Relaxed structures from a DFT study of these cases:
- MoCl5 adsorbed on a full inhibitor layer of phenol (bound by phenol → C6H5O* + H*; 1.7 per nm²) on amorphous Si3N4 with 4.3 NH2 and 4.3 NH per nm²
- the reaction N-H* + MoCl5 → N-MoCl4* + HCl at a full inhibitor layer of phenol (bound by phenol → C6H5O* + H*; 1.7 per nm²) on amorphous Si3N4 with 4.3 NH2 and 4.3 NH per nm²
- the reaction [C6H5O]* + MoCl5 → Cl* + [C6H5O]MoCl4 at a full inhibitor layer of phenol (bound by phenol → C6H5O* + H*; 1.7 per nm²) on amorphous Si3N4 with 4.3 NH2 and 4.3 NH per nm²
- MoCl5 adsorbed on a full inhibitor layer of phenol (bound by phenol → C6H5O* + H*; 1.7 per nm²), less one molecule per cell, on amorphous Si3N4 with 4.3 NH2 and 4.3 NH per nm²
- the reaction N-H* + MoCl5 → N-MoCl4* + HCl at a full inhibitor layer of phenol (bound by phenol → C6H5O* + H*; 1.7 per nm²), less one molecule per cell, on amorphous Si3N4 with 4.3 NH2 and 4.3 NH per nm²
- the reaction [C6H5O]* + MoCl5 → Cl* + [C6H5O]MoCl4 at a full inhibitor layer of phenol (bound by phenol → C6H5O* + H*; 1.7 per nm²), less one molecule per cell, on amorphous Si3N4 with 4.3 NH2 and 4.3 NH per nm²

They can include metastable forms and reference structures, such as a clean host or a free molecule. Learned potentials proposed many of the starting structures, and made any amorphous part.

A slab (C12Cl5H40MoN46O2Si31, net moment 1 μB), relaxed in r2SCAN+rVV10 with the first 39 atoms held:
137
Lattice="10.7284 0 0 0.5929 10.8538 0 0 0 27.5" pbc="T T F"
H 2.188 4.547 6
H 5.754 2.33 6.18
H 10.494 4.261 6.169
H 3.997 7.335 6.398
H 6.981 8.052 6.417
H 3.483 2.948 6.589
H 6.258 10.457 6.727
H 5.228 4.859 6.786
Si 1.007 4.577 6.898
H 1.956 8.568 7.009
H 10.335 1.802 7.178
N 3.734 6.919 7.282
Si 5.192 1.868 7.478
N 3.711 2.662 7.536
N 8.811 6.255 7.483
H 2.967 10.382 7.474
N 5.474 0.144 7.553
H 8.732 0.884 7.605
H 11.187 8.916 7.608
N 0.959 6.191 7.706
Si 7.428 7.49 7.714
N 8.138 0.096 7.828
Si 4.791 5.75 7.882
Si 2.231 7.385 7.867
N 10.335 8.554 8.019
N 1.193 3.546 8.275
Si 10.277 6.88 8.401
N 3.258 10.443 8.433
Si 10.619 2.415 8.501
N 6.178 6.616 8.522
Si 6.697 0.455 8.707
N 6.376 2.136 8.839
Si 2.889 3.427 8.774
Si 9.291 9.658 8.783
Si 8.696 4.95 8.914
N 7.897 8.588 8.904
N 9.094 3.269 8.985
N 3.942 4.813 9.137
N 2.371 7.853 9.543
N 0.525 1.155 9.536
Si 2.239 0.784 9.614
Si 3.475 9.242 9.613
Si 7.533 3.027 9.797
N 9.793 5.959 9.785
N 7.251 4.735 9.852
N 3.073 2.232 10.004
N 4.952 8.58 10.01
Si 6.615 8.914 10.034
Si 6.428 6.191 10.229
N 7.008 10.537 10.339
N 9.517 10.689 10.283
Si 10.434 0.342 10.835
Si 3.953 5.001 10.85
N 3.344 10.514 10.81
Si 1.986 7.001 11.112
N 6.993 7.605 11.114
N 2.332 5.273 11.298
N 5.029 6.209 11.263
N 0.85 9.664 11.29
N 8.068 2.585 11.375
Si 10.059 5.751 11.447
H 1.85 9.63 11.405
Si 8.322 10.436 11.501
N 4.63 3.667 11.622
Si 4.694 7.865 11.638
Si 3.61 2.348 11.668
N 0.406 7.046 11.727
N 10.585 4.151 11.854
H 7.311 2.655 12.049
N 3.002 7.911 12.193
N 8.997 8.931 12.246
N 10.476 1.322 12.264
Si 9.555 2.804 12.287
Si 10.681 8.617 12.292
Si 4.149 10.542 12.334
N 4.488 1.099 12.431
H 5.231 3.824 12.425
Si 1.49 4.192 12.439
N 8.72 6.058 12.472
Si 7.962 7.582 12.514
N 2.169 2.584 12.607
N 5.138 9.183 12.652
N 7.214 0.35 12.953
Si 1.205 1.243 13.297
H 8.659 5.501 13.314
H 5.831 9.137 13.396
N 2.765 10.605 13.382
Si 5.803 1.143 13.523
Si 2.421 8.903 13.601
H 8.355 10.84 13.727
N 0.732 8.752 13.833
N 9.066 3.093 13.931
N 6.17 2.748 13.98
N 7.131 7.792 14.005
H 7.154 3.009 14.112
N 1.466 4.773 14.061
H 1.116 5.706 14.241
H 6.441 7.111 14.297
H 9.6 3.826 14.388
H 9.148 2.27 14.521
H 5.573 3.234 14.634
H 2.303 4.631 14.61
H 11.153 8.149 14.589
H 7.742 7.967 14.793
O 5.387 0.219 14.853
N 0.731 1.521 14.913
H 3.667 2.268 15.082
H 0.598 2.477 15.214
Cl 3.331 8.178 15.31
H 1.289 1.029 15.596
Cl 9.862 6.352 15.923
C 4.698 0.593 15.966
C 3.864 1.712 15.993
H 7.994 10.77 16.195
H 7.34 2.359 16.601
C 8.212 0.414 16.712
C 8.187 1.779 16.947
O 9.871 9.175 17.014
H 6.049 9.774 17.071
C 5.437 10.666 17.112
C 3.229 2.071 17.178
H 2.586 2.945 17.187
C 9.878 10.522 17.195
Cl 7.011 7.001 17.358
C 9.232 2.393 17.635
H 9.204 3.459 17.825
Mo 9.14 7.666 17.771
C 10.35 0.264 17.867
C 10.308 1.632 18.086
H 1.042 10.51 18.213
C 4.199 0.175 18.285
C 3.4 1.315 18.33
H 0.392 2.108 18.621
Cl 10.336 6.362 19.159
H 4.922 10.418 19.17
H 2.915 1.604 19.254
Cl 8.375 9.004 19.495

A slab (C6ClH35N46OSi31), relaxed in r2SCAN+rVV10 with the first 39 atoms held:
120
Lattice="10.7284 0 0 0.5929 10.8538 0 0 0 27.5" pbc="T T F"
H 2.188 4.547 6
H 5.754 2.33 6.18
H 10.494 4.261 6.169
H 3.997 7.335 6.398
H 6.981 8.052 6.417
H 3.483 2.948 6.589
H 6.258 10.457 6.727
H 5.228 4.859 6.786
Si 1.007 4.577 6.898
H 1.956 8.568 7.009
H 10.335 1.802 7.178
N 3.734 6.919 7.282
Si 5.192 1.868 7.478
N 3.711 2.662 7.536
N 8.811 6.255 7.483
H 2.967 10.382 7.474
N 5.474 0.144 7.553
H 8.732 0.884 7.605
H 11.187 8.916 7.608
N 0.959 6.191 7.706
Si 7.428 7.49 7.714
N 8.138 0.096 7.828
Si 4.791 5.75 7.882
Si 2.231 7.385 7.867
N 10.335 8.554 8.019
N 1.193 3.546 8.275
Si 10.277 6.88 8.401
N 3.258 10.443 8.433
Si 10.619 2.415 8.501
N 6.178 6.616 8.522
Si 6.697 0.455 8.707
N 6.376 2.136 8.839
Si 2.889 3.427 8.774
Si 9.291 9.658 8.783
Si 8.696 4.95 8.914
N 7.897 8.588 8.904
N 9.094 3.269 8.985
N 3.942 4.813 9.137
N 2.371 7.853 9.543
N 0.524 1.155 9.537
Si 2.236 0.787 9.611
Si 3.479 9.243 9.615
Si 7.533 3.029 9.796
N 9.795 5.959 9.786
N 7.257 4.732 9.859
N 3.068 2.237 10.012
N 4.951 8.597 10.039
Si 6.619 8.905 10.039
Si 6.433 6.19 10.218
N 7.007 10.535 10.338
N 9.521 10.687 10.282
Si 10.436 0.336 10.834
Si 3.955 5.003 10.848
N 3.33 10.52 10.809
Si 1.981 7 11.108
N 7.012 7.592 11.11
N 2.333 5.274 11.301
N 5.031 6.21 11.262
N 0.846 9.657 11.299
N 8.064 2.584 11.377
Si 10.044 5.748 11.445
H 1.847 9.617 11.403
Si 8.323 10.436 11.49
N 4.628 3.671 11.632
Si 4.696 7.863 11.636
Si 3.607 2.355 11.675
N 0.401 7.04 11.733
N 10.579 4.149 11.854
H 7.308 2.679 12.049
N 3 7.903 12.201
N 10.479 1.318 12.266
Si 9.548 2.798 12.281
Si 10.665 8.612 12.288
N 8.985 8.934 12.25
Si 4.146 10.546 12.317
N 4.482 1.101 12.437
H 5.212 3.836 12.445
Si 1.482 4.197 12.434
N 8.709 6.047 12.483
Si 7.957 7.578 12.531
N 2.167 2.595 12.626
N 5.171 9.198 12.634
N 7.236 0.367 12.938
Si 1.203 1.244 13.297
H 8.701 5.51 13.34
N 2.769 10.604 13.383
Si 5.81 1.119 13.515
Si 2.41 8.907 13.583
H 5.512 9.097 13.577
H 7.802 0.03 13.71
N 0.724 8.75 13.832
N 9.071 3.09 13.935
N 6.143 2.714 14.027
N 1.433 4.82 14.056
H 1.166 5.795 14.129
N 7.271 7.696 14.096
H 7.12 2.986 14.169
H 9.667 3.787 14.371
H 9.154 2.256 14.509
H 6.625 7.018 14.47
H 2.283 4.694 14.593
H 11.14 8.196 14.617
H 7.184 8.588 14.558
H 5.541 3.154 14.707
O 5.433 0.137 14.824
N 0.733 1.526 14.924
H 3.59 2.054 15.126
H 0.677 2.491 15.221
Cl 3.346 8.188 15.294
H 1.275 0.999 15.595
C 4.811 0.5 15.98
C 3.881 1.536 16.034
H 6.429 9.827 17.071
C 5.714 10.639 17.135
C 3.286 1.864 17.248
H 2.564 2.672 17.283
C 4.514 0.115 18.337
C 3.6 1.162 18.404
H 5.352 10.405 19.229
H 3.132 1.421 19.346

A slab (C6Cl5H34MoN46OSi31, net moment 1.2 μB), relaxed in r2SCAN+rVV10 with the first 39 atoms held:
124
Lattice="10.7284 0 0 0.5929 10.8538 0 0 0 27.5" pbc="T T F"
H 2.188 4.547 6
H 5.754 2.33 6.18
H 10.494 4.261 6.169
H 3.997 7.335 6.398
H 6.981 8.052 6.417
H 3.483 2.948 6.589
H 6.258 10.457 6.727
H 5.228 4.859 6.786
Si 1.007 4.577 6.898
H 1.956 8.568 7.009
H 10.335 1.802 7.178
N 3.734 6.919 7.282
Si 5.192 1.868 7.478
N 3.711 2.662 7.536
N 8.811 6.255 7.483
H 2.967 10.382 7.474
N 5.474 0.144 7.553
H 8.732 0.884 7.605
H 11.187 8.916 7.608
N 0.959 6.191 7.706
Si 7.428 7.49 7.714
N 8.138 0.096 7.828
Si 4.791 5.75 7.882
Si 2.231 7.385 7.867
N 10.335 8.554 8.019
N 1.193 3.546 8.275
Si 10.277 6.88 8.401
N 3.258 10.443 8.433
Si 10.619 2.415 8.501
N 6.178 6.616 8.522
Si 6.697 0.455 8.707
N 6.376 2.136 8.839
Si 2.889 3.427 8.774
Si 9.291 9.658 8.783
Si 8.696 4.95 8.914
N 7.897 8.588 8.904
N 9.094 3.269 8.985
N 3.942 4.813 9.137
N 2.371 7.853 9.543
N 0.522 1.124 9.545
Si 2.242 0.789 9.621
Si 3.472 9.256 9.629
Si 7.534 3.031 9.799
N 9.81 5.935 9.78
N 7.252 4.734 9.855
N 3.051 2.256 10.025
N 4.96 8.611 10.024
Si 6.63 8.907 10.047
Si 6.428 6.197 10.22
N 7.04 10.54 10.337
N 9.587 10.582 10.323
Si 3.953 5.049 10.839
N 3.367 10.531 10.813
Si 10.501 0.266 10.892
Si 1.945 7.06 11.083
N 7.044 7.577 11.081
N 5.02 6.256 11.25
N 2.333 5.34 11.301
N 8.093 2.589 11.375
Si 10.029 5.754 11.448
Si 8.329 10.428 11.515
N 4.639 3.726 11.612
Si 4.659 7.901 11.639
N 0.915 9.657 11.576
Si 3.623 2.412 11.675
N 11.082 7.066 11.708
N 10.6 4.185 11.929
H 7.343 2.681 12.057
N 10.539 1.357 12.25
N 2.979 7.958 12.161
Si 9.579 2.797 12.281
N 8.892 8.92 12.326
Si 4.222 10.603 12.315
N 4.534 1.166 12.383
H 5.197 3.903 12.443
Si 1.521 4.281 12.427
Si 10.549 8.582 12.367
N 8.695 6.032 12.48
Si 7.891 7.538 12.554
N 5.205 9.222 12.61
N 2.192 2.708 12.655
Si 2.028 9.303 12.866
N 7.256 0.396 12.955
Si 1.247 1.347 13.304
H 8.584 5.41 13.267
N 2.828 10.737 13.356
Si 5.83 1.194 13.507
H 5.538 9.04 13.55
H 1.927 6.151 13.74
H 8.331 10.798 13.728
N 0.714 8.777 13.837
N 9.092 3.056 13.935
N 6.188 2.789 13.965
N 1.583 5.224 14.006
H 7.153 3.062 14.144
N 7.12 7.61 14.064
H 0.629 5.402 14.315
H 9.076 2.21 14.493
H 9.596 3.757 14.461
H 6.646 6.836 14.5
H 5.533 3.272 14.567
Cl 4.433 5.7 14.652
H 0.748 8.214 14.675
H 7.388 8.305 14.746
O 5.182 0.333 14.764
N 0.716 1.454 14.927
H 0.428 2.316 15.365
H 1.299 0.932 15.568
C 6.252 10.371 15.733
H 7.651 0.342 15.825
Cl 3.346 2.835 15.777
H 4.348 9.407 15.901
Mo 2.705 5.036 16.043
C 7.57 10.428 16.19
C 5.37 9.427 16.261
Cl 2.118 7.3 16.358
Cl 0.567 4.388 16.678
C 8.007 9.511 17.142
C 5.816 8.523 17.214
H 9.033 9.555 17.487
H 5.123 7.789 17.61
C 7.138 8.552 17.651
Cl 3.781 5.103 18.038
H 7.486 7.84 18.389

A slab (C6Cl5H34MoN46OSi31, net moment 1 μB), relaxed in r2SCAN+rVV10 with the first 39 atoms held:
124
Lattice="10.7284 0 0 0.5929 10.8538 0 0 0 27.5" pbc="T T F"
H 2.188 4.547 6
H 5.754 2.33 6.18
H 10.494 4.261 6.169
H 3.997 7.335 6.398
H 6.981 8.052 6.417
H 3.483 2.948 6.589
H 6.258 10.457 6.727
H 5.228 4.859 6.786
Si 1.007 4.577 6.898
H 1.956 8.568 7.009
H 10.335 1.802 7.178
N 3.734 6.919 7.282
Si 5.192 1.868 7.478
N 3.711 2.662 7.536
N 8.811 6.255 7.483
H 2.967 10.382 7.474
N 5.474 0.144 7.553
H 8.732 0.884 7.605
H 11.187 8.916 7.608
N 0.959 6.191 7.706
Si 7.428 7.49 7.714
N 8.138 0.096 7.828
Si 4.791 5.75 7.882
Si 2.231 7.385 7.867
N 10.335 8.554 8.019
N 1.193 3.546 8.275
Si 10.277 6.88 8.401
N 3.258 10.443 8.433
Si 10.619 2.415 8.501
N 6.178 6.616 8.522
Si 6.697 0.455 8.707
N 6.376 2.136 8.839
Si 2.889 3.427 8.774
Si 9.291 9.658 8.783
Si 8.696 4.95 8.914
N 7.897 8.588 8.904
N 9.094 3.269 8.985
N 3.942 4.813 9.137
N 2.371 7.853 9.543
Si 2.241 0.794 9.619
N 0.523 1.139 9.561
Si 3.467 9.257 9.633
Si 7.535 3.033 9.8
N 9.814 5.94 9.779
N 7.261 4.74 9.873
N 3.061 2.256 10.03
N 4.955 8.622 10.04
Si 6.622 8.904 10.035
Si 6.419 6.197 10.205
N 7.04 10.535 10.332
N 9.596 10.584 10.313
Si 3.962 5.029 10.846
N 3.36 10.539 10.809
Si 10.503 0.269 10.901
Si 1.957 7.047 11.096
N 7.019 7.577 11.08
N 5.02 6.244 11.242
N 2.352 5.331 11.338
N 8.109 2.597 11.365
Si 10.042 5.737 11.444
Si 8.34 10.407 11.489
N 4.667 3.702 11.611
Si 4.671 7.89 11.635
N 0.923 9.649 11.555
Si 3.649 2.389 11.681
N 11.094 7.044 11.739
N 10.62 4.145 11.839
H 7.371 2.491 12.053
N 2.986 7.962 12.158
N 10.529 1.333 12.296
Si 9.581 2.794 12.29
Si 10.559 8.58 12.348
N 8.905 8.894 12.277
Si 4.222 10.584 12.297
N 4.548 1.134 12.406
H 5.214 3.88 12.449
Si 1.515 4.25 12.423
N 8.736 6.036 12.528
Si 7.89 7.538 12.535
N 5.211 9.203 12.634
N 2.221 2.685 12.668
H 8.124 5.25 12.72
N 7.291 0.399 12.905
Si 2.03 9.302 12.855
Si 1.267 1.347 13.304
N 2.84 10.724 13.355
Si 5.853 1.108 13.525
H 5.263 9.033 13.631
H 7.863 0.078 13.681
N 0.7 8.81 13.831
N 9.062 3.109 13.924
H 1.295 6.06 13.868
N 6.195 2.688 14.046
N 7.064 7.541 14.04
H 9.041 4.099 14.148
N 1.451 5.065 14.059
H 7.185 2.867 14.247
Cl 4.347 5.753 14.406
H 0.585 4.75 14.496
H 6.907 8.42 14.513
H 9.707 2.673 14.587
H 0.739 8.22 14.649
O 5.442 0.053 14.743
H 5.575 3.131 14.713
H 7.339 6.84 14.711
N 0.674 1.658 14.889
H 0.124 0.876 15.232
H 1.384 1.87 15.581
Cl 3.437 2.948 15.873
H 3.928 9.93 15.864
Mo 2.822 5.185 15.976
C 5.134 0.22 16.066
Cl 2.213 7.432 16.266
H 6.885 1.371 16.531
C 4.568 10.474 16.549
C 5.977 0.924 16.92
Cl 0.819 4.564 16.944
Cl 4.071 5.363 17.869
C 4.24 10.606 17.89
C 5.63 1.06 18.258
H 3.338 10.135 18.264
C 4.464 0.483 18.747
H 6.276 1.623 18.921
H 4.198 0.594 19.79

A slab (C6H34N46OSi31), relaxed in r2SCAN+rVV10 with the first 39 atoms held:
118
Lattice="10.7284 0 0 0.5929 10.8538 0 0 0 27.5" pbc="T T F"
H 2.188 4.547 6
H 5.754 2.33 6.18
H 10.494 4.261 6.169
H 3.997 7.335 6.398
H 6.981 8.052 6.417
H 3.483 2.948 6.589
H 6.258 10.457 6.727
H 5.228 4.859 6.786
Si 1.007 4.577 6.898
H 1.956 8.568 7.009
H 10.335 1.802 7.178
N 3.734 6.919 7.282
Si 5.192 1.868 7.478
N 3.711 2.662 7.536
N 8.811 6.255 7.483
H 2.967 10.382 7.474
N 5.474 0.144 7.553
H 8.732 0.884 7.605
H 11.187 8.916 7.608
N 0.959 6.191 7.706
Si 7.428 7.49 7.714
N 8.138 0.096 7.828
Si 4.791 5.75 7.882
Si 2.231 7.385 7.867
N 10.335 8.554 8.019
N 1.193 3.546 8.275
Si 10.277 6.88 8.401
N 3.258 10.443 8.433
Si 10.619 2.415 8.501
N 6.178 6.616 8.522
Si 6.697 0.455 8.707
N 6.376 2.136 8.839
Si 2.889 3.427 8.774
Si 9.291 9.658 8.783
Si 8.696 4.95 8.914
N 7.897 8.588 8.904
N 9.094 3.269 8.985
N 3.942 4.813 9.137
N 2.371 7.853 9.543
Si 2.233 0.786 9.619
N 0.514 1.131 9.568
Si 3.472 9.255 9.63
Si 7.533 3.03 9.787
N 9.809 5.94 9.782
N 7.257 4.73 9.865
N 3.063 2.244 10.008
N 4.959 8.618 10.033
Si 6.628 8.904 10.044
Si 6.427 6.192 10.212
N 7.042 10.538 10.344
N 9.589 10.561 10.337
Si 3.943 5.058 10.837
N 3.346 10.532 10.816
Si 10.496 0.258 10.913
Si 1.946 7.053 11.091
N 7.055 7.571 11.072
N 8.089 2.543 11.348
N 2.321 5.34 11.281
N 5.024 6.254 11.261
Si 10.041 5.735 11.448
Si 8.327 10.421 11.522
Si 3.636 2.404 11.646
N 4.647 3.724 11.592
Si 4.66 7.903 11.632
N 0.9 9.653 11.613
N 11.083 7.059 11.728
N 10.609 4.15 11.876
H 7.337 2.63 12.024
N 2.984 7.963 12.163
N 10.521 1.34 12.294
Si 9.569 2.804 12.257
Si 4.211 10.597 12.306
N 4.536 1.156 12.382
H 5.187 3.912 12.428
Si 1.53 4.28 12.441
Si 10.545 8.564 12.392
N 8.88 8.915 12.377
N 8.706 6.017 12.486
Si 7.888 7.511 12.545
N 2.222 2.681 12.615
N 5.209 9.226 12.611
Si 2.033 9.298 12.871
N 7.258 0.407 12.972
Si 1.27 1.378 13.267
H 8.629 5.382 13.27
N 2.825 10.738 13.368
Si 5.82 1.192 13.496
H 5.497 9.037 13.562
H 8.299 10.768 13.74
N 8.993 3.13 13.882
N 0.733 8.755 13.878
N 6.109 2.784 14.029
N 1.725 5.013 13.983
N 7.029 7.526 14.035
H 7.034 3.196 14.127
H 1.54 6.002 14.067
H 8.74 2.261 14.342
H 9.755 3.506 14.438
H 6.692 6.661 14.43
H 5.402 3.258 14.573
H 0.786 8.076 14.622
O 5.198 0.317 14.782
H 1.421 4.501 14.798
H 7.299 8.169 14.764
N 0.819 1.86 14.872
H 0.153 1.231 15.306
H 1.631 1.892 15.48
H 7.636 0.801 15.784
C 6.396 10.527 15.8
H 4.673 9.299 16.091
C 7.69 10.828 16.233
C 5.679 9.509 16.435
C 8.267 10.092 17.262
C 6.264 8.786 17.463
H 9.274 10.33 17.583
H 5.701 7.994 17.944
C 7.563 9.065 17.878
H 8.018 8.494 18.677

A slab (C6H34N46OSi31), relaxed in r2SCAN+rVV10 with the first 39 atoms held:
118
Lattice="10.7284 0 0 0.5929 10.8538 0 0 0 27.5" pbc="T T F"
H 2.188 4.547 6
H 5.754 2.33 6.18
H 10.494 4.261 6.169
H 3.997 7.335 6.398
H 6.981 8.052 6.417
H 3.483 2.948 6.589
H 6.258 10.457 6.727
H 5.228 4.859 6.786
Si 1.007 4.577 6.898
H 1.956 8.568 7.009
H 10.335 1.802 7.178
N 3.734 6.919 7.282
Si 5.192 1.868 7.478
N 3.711 2.662 7.536
N 8.811 6.255 7.483
H 2.967 10.382 7.474
N 5.474 0.144 7.553
H 8.732 0.884 7.605
H 11.187 8.916 7.608
N 0.959 6.191 7.706
Si 7.428 7.49 7.714
N 8.138 0.096 7.828
Si 4.791 5.75 7.882
Si 2.231 7.385 7.867
N 10.335 8.554 8.019
N 1.193 3.546 8.275
Si 10.277 6.88 8.401
N 3.258 10.443 8.433
Si 10.619 2.415 8.501
N 6.178 6.616 8.522
Si 6.697 0.455 8.707
N 6.376 2.136 8.839
Si 2.889 3.427 8.774
Si 9.291 9.658 8.783
Si 8.696 4.95 8.914
N 7.897 8.588 8.904
N 9.094 3.269 8.985
N 3.942 4.813 9.137
N 2.371 7.853 9.543
Si 2.235 0.787 9.62
N 0.515 1.127 9.561
Si 3.47 9.256 9.632
Si 7.535 3.029 9.793
N 9.8 5.952 9.778
N 7.257 4.731 9.866
N 3.064 2.245 10.01
N 4.957 8.617 10.03
Si 6.625 8.905 10.04
Si 6.426 6.192 10.212
N 7.044 10.536 10.341
N 9.595 10.56 10.336
Si 3.95 5.05 10.839
N 3.348 10.535 10.821
Si 10.504 0.257 10.913
Si 1.952 7.044 11.094
N 7.045 7.574 11.075
N 2.33 5.329 11.295
N 5.025 6.252 11.262
N 8.096 2.554 11.357
Si 10.033 5.737 11.434
Si 8.331 10.409 11.516
N 4.651 3.719 11.598
Si 4.665 7.904 11.63
N 0.903 9.648 11.613
Si 3.635 2.403 11.651
N 11.088 7.044 11.733
N 10.594 4.149 11.824
H 7.348 2.62 12.039
N 2.99 7.958 12.163
N 10.541 1.343 12.285
Si 9.583 2.793 12.256
Si 4.212 10.599 12.315
N 4.536 1.159 12.391
H 5.231 3.886 12.414
Si 1.491 4.257 12.414
Si 10.552 8.556 12.391
N 8.889 8.904 12.366
N 8.704 6.017 12.48
Si 7.887 7.513 12.543
N 2.218 2.69 12.621
N 5.207 9.226 12.614
Si 2.034 9.289 12.872
N 7.256 0.392 12.955
Si 1.276 1.365 13.304
H 8.602 5.384 13.26
N 2.825 10.727 13.382
Si 5.835 1.188 13.497
H 5.524 9.035 13.556
H 8.365 10.83 13.725
N 9.103 3.124 13.909
N 0.739 8.736 13.874
N 6.186 2.784 13.994
N 1.399 4.891 14.034
N 7.035 7.535 14.035
H 7.159 3.07 14.134
H 1.113 5.864 14.075
H 9.73 3.808 14.324
H 6.667 6.678 14.419
H 9.184 2.295 14.491
H 2.254 4.793 14.567
H 0.797 8.062 14.622
H 5.562 3.222 14.656
O 5.2 0.359 14.8
H 7.351 8.147 14.773
N 0.848 1.672 14.943
H 0.821 2.642 15.229
H 1.398 1.136 15.598
H 7.716 0.415 15.752
C 6.322 10.427 15.758
H 4.442 9.449 16.023
C 7.656 10.508 16.166
C 5.475 9.486 16.351
C 8.14 9.626 17.127
C 5.968 8.62 17.315
H 9.179 9.691 17.425
C 7.305 8.675 17.7
H 5.304 7.891 17.765
H 7.688 7.991 18.446

A slab (C6Cl5H34MoN46OSi31, net moment 1 μB), relaxed in r2SCAN+rVV10 with the first 39 atoms held:
124
Lattice="10.7284 0 0 0.5929 10.8538 0 0 0 27.5" pbc="T T F"
H 2.188 4.547 6
H 5.754 2.33 6.18
H 10.494 4.261 6.169
H 3.997 7.335 6.398
H 6.981 8.052 6.417
H 3.483 2.948 6.589
H 6.258 10.457 6.727
H 5.228 4.859 6.786
Si 1.007 4.577 6.898
H 1.956 8.568 7.009
H 10.335 1.802 7.178
N 3.734 6.919 7.282
Si 5.192 1.868 7.478
N 3.711 2.662 7.536
N 8.811 6.255 7.483
H 2.967 10.382 7.474
N 5.474 0.144 7.553
H 8.732 0.884 7.605
H 11.187 8.916 7.608
N 0.959 6.191 7.706
Si 7.428 7.49 7.714
N 8.138 0.096 7.828
Si 4.791 5.75 7.882
Si 2.231 7.385 7.867
N 10.335 8.554 8.019
N 1.193 3.546 8.275
Si 10.277 6.88 8.401
N 3.258 10.443 8.433
Si 10.619 2.415 8.501
N 6.178 6.616 8.522
Si 6.697 0.455 8.707
N 6.376 2.136 8.839
Si 2.889 3.427 8.774
Si 9.291 9.658 8.783
Si 8.696 4.95 8.914
N 7.897 8.588 8.904
N 9.094 3.269 8.985
N 3.942 4.813 9.137
N 2.371 7.853 9.543
Si 2.244 0.784 9.618
N 0.529 1.142 9.571
Si 3.474 9.257 9.635
Si 7.529 3.031 9.785
N 9.808 5.943 9.787
N 7.259 4.734 9.866
N 3.101 2.231 9.98
N 4.961 8.624 10.032
Si 6.629 8.911 10.046
Si 6.427 6.198 10.218
N 7.049 10.543 10.338
N 9.597 10.585 10.322
Si 3.962 5.049 10.84
N 3.349 10.535 10.826
Si 10.504 0.258 10.903
Si 1.949 7.064 11.101
N 7.038 7.582 11.089
N 5.015 6.262 11.249
N 8.074 2.526 11.34
N 2.337 5.336 11.321
Si 10.016 5.754 11.455
Si 8.337 10.436 11.515
Si 3.695 2.388 11.601
N 4.687 3.72 11.579
Si 4.667 7.909 11.636
N 0.911 9.656 11.605
N 11.092 7.046 11.745
N 10.57 4.153 11.898
H 7.32 2.616 12.015
N 2.984 7.974 12.163
N 10.523 1.346 12.289
Si 9.531 2.783 12.281
Si 1.499 4.213 12.345
N 8.908 8.929 12.317
Si 4.213 10.602 12.325
N 4.553 1.147 12.368
H 5.19 3.902 12.445
Si 10.558 8.571 12.39
N 2.236 2.67 12.508
N 8.674 6.021 12.482
Si 7.906 7.546 12.549
N 5.188 9.222 12.634
Si 2.029 9.311 12.884
N 7.249 0.386 12.975
Si 1.285 1.41 13.216
H 8.816 5.604 13.397
N 2.805 10.775 13.379
Si 5.817 1.179 13.521
H 5.583 9.043 13.55
H 8.298 10.752 13.741
N 8.966 2.998 13.887
N 0.733 8.761 13.876
N 6.1 2.772 14.026
N 1.581 4.792 14.04
H 7.037 3.158 14.103
H 2.005 5.73 14.104
N 7.173 7.68 14.078
H 8.73 2.169 14.411
H 9.287 3.741 14.494
H 6.835 6.876 14.584
H 0.765 8.091 14.632
H 5.443 3.193 14.667
Cl 4.637 5.91 14.703
H 7.536 8.37 14.721
O 5.146 0.322 14.773
N 0.93 2.081 14.833
H 10.75 1.79 15.178
H 1.61 1.676 15.477
H 4.204 4.938 15.49
Cl 9.813 5.495 15.726
H 7.593 0.508 15.849
Mo 1.207 4.363 15.828
C 6.26 10.403 15.757
H 4.421 9.327 15.936
C 7.57 10.548 16.215
C 5.44 9.413 16.298
Cl 3.326 3.345 16.365
Cl 1.927 6.227 16.914
C 8.068 9.666 17.17
C 5.945 8.545 17.254
Cl 0.213 3.051 17.462
H 9.09 9.776 17.513
H 5.306 7.766 17.653
C 7.265 8.655 17.684
H 7.661 7.965 18.417
